[ωB97M-V//ωB97X-D3(BJ)] the gas-phase dissociative electron attachment e⁻ + POI → PI⁻ + O (remark: not checked against measurements): thermochemical threshold Eth(0 K) = 4.88 eV
[DFT (PBEsol)] P on the W site at the (114)[1-10] symmetric tilt grain boundary in C11b WSi2, solute coverage of one atom per 0.82 nm² (remark: not checked against measurements): impurity segregation energy at the most favourable site with respect to a substitutional lattice site in bulk WSi2 (negative = exothermic) = -2.27 eV
[ωB97M-V//ωB97X-D3(BJ)] gaseous GeCl3(OPh), name: trichloro(phenoxy)germane: positive-ion energy change on relaxing from the neutral's geometry = -0.65 eV, negative-ion energy change on relaxing from the neutral's geometry = -1.46 eV
[scalar-relativistic r²SCAN] an isolated pair of neutral Sc and Os atoms, lowest electronic state found, the interaction energy over the bare nuclei's repulsion (remark: not checked against measurements): φ(r = 0.7 Å) = 0.0199, φ(r = 0.8 Å) = 0.0131, φ(r = 0.9 Å) = 0.00858
[transition-state theory on r²SCAN+rVV10] bare molybdenum(110), reaction C2H3O* + H2O → C2H4O + OH* at a full inhibitor layer of acetic acid (bound by AcOH → C2H3O* + O* + ½ H2; 3.9 per nm²), supercell area 1.54 nm², p_gas = 10 Pa (remark: this method missed its lab check on layers' densities and losses): Ea(from adsorbed state, 250 °C) in the Arrhenius rate law = 0.66 eV, lg(A/s⁻¹) for the forward reaction of the adsorbed reactant, T = 250 °C = 10.1, log k (base 10, k in s⁻¹) for the surface reaction from the adsorbed state at 250 °C = 3.7, log10 of the backward rate constant (s⁻¹) at 250 °C = 6.0, Arrhenius activation energy for desorption of the gaseous product at 250 °C = 1.24 eV, log10 A (s⁻¹) for desorption of the gaseous product at 250 °C = 18.5
[rev-vdW-DF2//PBE0-D3(BJ)] the gas-phase reaction CH2C(OH)CHCO → CH2C(O)CHCO + H (remark: not checked against measurements): reaction enthalpy at 298 K = 332.5 kJ mol⁻¹
[PBEsol on r²SCAN+rVV10 geometries] a free-standing (101) film of 8 cation layers cut from polar orthorhombic (Pca21) ZrO2, polar axis c, with 4 H2O taken up on each face per 37 Å² cell (remark: not checked against measurements; includes the effect of the field from its faces' net charge; it may have no barrier to the lower form; only metastable): slab energy in excess of the bulk crystal and free H2O at 0 K, divided by the total area of both surfaces = -0.418 J m⁻², excess energy over the bulk monoclinic (P21/c) polymorph and free H2O molecules at 0 K = -68.6 meV per cation
[harmonic transition-state theory on optB88-vdW//rev-vdW-DF2] reaction MeCpH* → (MeCp)* + H* on Pt(111), MeCpH: 1-methylcyclopentadiene (remark: the same calculation in rev-vdW-DF2 missed its lab check on barriers): 200 °C forward rate constant, log10(k/s⁻¹) = 7.9, 300 °C forward rate constant, log10(k/s⁻¹) = 9.0, 400 °C forward rate constant, log10(k/s⁻¹) = 9.7, common logarithm of the rate constant of the back reaction in s⁻¹ per site, at 300 °C and unit coverages = 7.1, log10 of the reactive sticking probability at 300 °C = 0.0
[rev-vdW-DF2] Si(nPr)Cl3 adsorbed on bare TiN(100), coverage 0.86 per nm², reacted: split into SiC3H7Cl2 (on Ti) and Cl (on Ti), 1 Si-Cl bond opened (remark: the same calculation in r2SCAN+rVV10 missed its lab check; other products may be lower): reaction energy for chemisorption from the gas, with reaction at the surface (negative = exothermic) = -2.23 eV
[HSE06 ΔSCF on r²SCAN+rVV10 geometries] α-cristobalite SiO2(101) slab with single (Q3) silanols at a coverage of 4.9 nm⁻², C atom (in a molecule with no bond to the surface; bonded to H and 2 C) of intact adsorbed 2,2,6,6-tetramethyl-3,5-heptanedione (enol), coverage 0.61 × 10¹⁴ cm⁻² (remark: not checked against measurements): core-level C 1s binding-energy shift (relative to C bonded to H and 2 C in gaseous Hthd) = 0.48 eV
[HISS] beta-Si3N4 (space group P63/m), P on Si's site, net spin 0 μB at charge -1 and 1 μB at charge -2 (remark: it has rearranged away from the named sites; one charge is never the lowest (negative U); such values missed their lab check): structural relaxation energy of the q = -1 state from the atomic positions of the q = -2 state = 2.36 eV, Huang–Rhys factor in charge state -1, starting from the geometry of charge state -2 = 31, ħω_eff, charge state q = -1, along the -1/-2 configuration coordinate = 72 meV, ħω_eff, charge state q = -2, along the -1/-2 configuration coordinate = 38 meV, free-to-bound emission linewidth at 0 K (hole capture in charge state -2) = 0.67 eV
[optB88-vdW//rev-vdW-DF2] NO adsorbed on Rh(211), cell cross-section 1.07 nm^2: ΔE_ads per adsorbate (mean, 13.1 nm^-2, negative = exothermic) = -2.21 eV, ΔE_ads per adsorbate (mean, 14.1 nm^-2, negative = exothermic) = -2.10 eV, ΔE_ads per adsorbate (mean, 16.9 nm^-2, negative = exothermic) = -1.68 eV
[DFT (r2SCAN)] amorphous In-Ga-Zn oxide (In:Ga:Zn = 2:1:1), O atom (bonded to 2 In and 1 Ga; 3.18 Å from the defect) at an O vacancy holding one H (charge -1; as H on metal; the missing O was bonded to 1 In, 1 Ga and 1 Zn; nearest metals In at 2.2 Å, In at 2.6 Å, Ga at 3.3 Å, Zn at 3.6 Å and Ga at 3.8 Å) (remark: not checked against measurements; a learned potential made the glass; it may ionize in a larger cell; metals trap two of the electrons, and in HSE06 such forms are almost never as stable as charge +1; includes a lasting rearrangement of the glass; without the cell's charged background, about 0.2 eV higher per unit of positive charge; with the core hole its sign may differ): initial-state O 1s core-level binding energy shift relative to the O average in the defect-free film = -0.34 eV, initial-state O 1s core-level binding energy shift relative to the same atom in the defect-free structure = -0.10 eV
[r²SCAN+rVV10] P21/c-phase HfO2 with 6.25% of cation sites La, 6.25% of cation sites Y and 3.12% of O sites vacant to compensate charge, zero pressure, one Hf28La2Y2O62 SQS (remark: not checked against measurements): relative energy (polar Pca2_1 phase = 0) = -13.4 meV per formula unit
[r²SCAN-D4//ωB97X-D3(BJ)] gaseous HfF4(PMe3), name: tetrafluoro(trimethylphosphine)hafnium (remark: not checked against measurements; the ion is at best metastable): VDE (anion) = 0.86 eV
[PBEsol ΔSCF on r²SCAN+rVV10 geometries] clean (110) surface of RuAl, Si atom (bonded to N and 3 C; one of 2 alike) of intact adsorbed SiMe3(NHSiMe3), coverage 1.00 × 10¹⁴ cm⁻² (remark: its lab check passed, but had no case like this; at best metastable, as a reacted form is lower; the hole is probably overscreened in this small cell): Si 2p3/2 core-level binding energy (CLBE, Fermi-level reference, aligned to one measured peak) = 100.67 eV
[r²SCAN + one-dimensional multiphonon theory with HSE06 coupling] m-HfO2, Au_Hf, net magnetization 0 μB (q = +1), 1 μB (q = 0), metastable geometry for q = 0 (remark: one charge is never the lowest (negative U); the host also self-traps holes; such values missed their lab check badly, and real capture can be far faster): direct non-radiative multiphonon capture cross-section for holes at room temperature, defect initially in charge state 0 = 6e-17 cm²
[HSE06-D3(BJ)//r²SCAN+rVV10] bare α-MoO3(010), ligand transfer O* + SO2Cl2 → O-SO2Cl* + Cl*, which hands Cl to a top Mo atom (originally bonded to 6 O), 1.29 nm² cell (remark: not checked against measurements; a lower path may exist; the slab may be too thin): activation barrier relative to the adsorbed state = 2.83 eV, ETS − E_separated reactants = 2.42 eV, activation barrier in the reverse direction = 2.03 eV, overall energy barrier (largest energy rise from any state to any later state) = 2.83 eV
[ωB97M-V//ωB97X-D3(BJ)] gas-phase DEA channel MoF2(OH) + e⁻ → MoF2⁻ + OH (remark: not checked against measurements; a ground state's spin is unsure): thermochemical threshold Eth(0 K) = 3.14 eV
[HSE06 (relaxed in HSE06)] N occupying the oxygen site in amorphous 1:3:2 In-Ga-Zn oxide, O site, first coordination shell in the undefected structure: 2 Ga (1.82, 1.83 Å) + 1 Zn (1.99 Å) (remark: a learned potential made the glass; not checked against measurements, and a related check on crystals missed; one site in one model): correlation energy U = 0.02 eV
[DD-RSH-CAM] tetragonal TiPbO3, Zn_Ti: nearest-neighbour distance dNN of Zn (neighbour: O), charge 0 = 1.98 Å, distance of the Zn atom from the lattice site, charge 0 = 0.14 Å, nearest-neighbour distance dNN of Zn (neighbour: O), charge -1 = 1.99 Å, distance of the Zn atom from the lattice site, charge -1 = 0.02 Å, nearest-neighbour distance dNN of Zn (neighbour: O), charge -2 = 1.94 Å, distance of the Zn atom from the lattice site, charge -2 = 0.18 Å
[r²SCAN-D4//PBE0-D3(BJ)] gas-phase reaction LaCl2(NEtMe) → LaCl2 + NEtMe (remark: not checked against measurements): ΔH_diss(298 K) of the bond = 347.3 kJ mol⁻¹
[ωB97X-D3(BJ)] gaseous Rh(C5Me5)(CO)2⁻, doublet, anion of: dicarbonyl(pentamethylcyclopentadienyl)rhodium: lowest integrated Hirshfeld spin density on a single carbonyl ligand = 0.10, highest Hirshfeld spin population on one carbonyl ligand = 0.23
[r²SCAN on HSE06 geometries] rutile TiO2, V_O, charge +1, spin 1/2, about Cs symmetry, nucleus: Ti with 5 O at 1.75 to 1.98 Å, 2.84 Å from the atom with the most spin (remark: not checked against measurements; the defect's images may have set the spin's place; its structure isn't quite that of the measured centre): e²qQ/h of ⁴⁷Ti = 49.5 MHz